DFT results

Within r²SCAN, AuAgK$_2$C$_4$ (Pmmm, No. 47) is found to have an energy of mixing from KAgC2 and KAuC2 in the P42/mmc structure of -0.606 meV/atom.